{"compound": "Ba2CaSeO6", "space_group": "Fm-3m", "system": "(110) surface, 5.8 Å film", "method": "HISS+SOC", "E_vac − E_CBM [eV]": 2.44}